Simulation summary

LaTe₃, free-standing 2D crystal by WC => average DOS within approximately ±0.4 eV of the Fermi level 0.278 states/eV per atom
NbWMo (P3m1), neutral Mo vacancy, 27-atom cell by DFT (PBEsol) => average DOS within approximately ±0.4 eV of the Fermi level 0.653 states/eV per atom
Hf6Ta2TeSSe14, neutral Hf vacancy (site 4 of 4) in a sheet, 24-atom cell by DFT (PBEsol) => average DOS within approximately ±0.4 eV of the Fermi level 0.285 states/eV per atom
NaZnSb (P4/nmm), Ga substituting for Zn, 1 in 8 by DFT (PBEsol) => average DOS within approximately ±0.4 eV of the Fermi level 0.121 states/eV per atom